Formula	Symmetry	System	Method	Remark	Result	lab value
CoCuIn	#156	-0.5% (0001) biaxial strain	MACE-MPA-0 (machine-learned potential)	-	mean atomic volume 14.3 Å3/atom	-
Ba2SrTi3O9	Pmm2	-	DFT-PBE	-	conduction-band effective mass 0.65 m_0	-
cubic Laves phase HfW2	-	-	DFT-r2SCAN	-	electronic density of states near the Fermi level (within about 0.2 eV) 0.397 states/eV per atom	-
ZrVC2	#166	under uniaxial strain of -3.6% in the [11-20] direction, other dimensions fixed	DFT-r2SCAN	-	electronic density of states near the Fermi level (within about 0.2 eV) 0.413 states/eV per atom; mean Fermi speed 4.311 10⁵ m/s	-
InAlP2	#115	+1% (001) biaxial strain	DFT-PBEsol	-	total energy per atom referenced to zero strain 1.440 meV atom⁻¹; average in-plane stress (tensile positive) 1.016 GPa	-
Ga2AlSb3	#6	-	PET-OMat-S (machine-learned potential)	-	mean atomic volume 30.1 Å3/atom	-
HfZrTi2Si4	#6	+1% (010) biaxial strain	SevenNet-l3i5 (machine-learned potential)	-	total energy per atom referenced to zero strain 2.214 meV atom⁻¹; average in-plane stress (tensile positive) 2.138 GPa	-
VMoSeTe3	#164	at the lattice parameters of WMoSeTe3	rev-vdW-DF2	-	net spin moment 0.14 μ_B/atom	-
Sn7GeO8	Cm	-	vdW-DF-C09	doubtful: it relaxed to a cell whose proportions differ from the given one's by over 8%	hole effective mass (harmonic mean over directions) 0.979 m_0	-
zinc-blende AlP	F-43m	at 6 GPa	HSE06@PBE	-	computed bandgap 2.20 eV	AlP (F-43m) at ambient pressure: band gap 2.52 eV
BaGaGeH	#156	-	DFT-r2SCAN	-	incompressibility 49 GPa	-
CoBC	P-6m2	at 6 GPa	WC	-	electronic density of states near the Fermi level (within about 0.2 eV) 0.995 states/eV per atom; mean Fermi speed 1.993 10⁵ m/s; spin polarisation of the electronic states near the Fermi level -85.09 %; largest local spin magnetic moment μ_spin 1.508 μ_B	-